| crystal | system | functional | remark | free energy at 25 °C of the bond-cleaved intermediate with a new group on the centre, relative to the isolated reactants [kJ/mol] |
|---|---|---|---|---|
| H3PO4-promoted aqueous-phase hydrolysis of the Si-Ge linkage in the SiH2(GeH3)-GeH3 cluster representing SiGe | extra explicit H2O: 3, etchant: 1 mol/L, pathway: direct, no adduct | ωB97M-V/C-PCM//B3LYP-D4 | this method missed its lab check; a structure keeps a stray imaginary mode | 127.1 |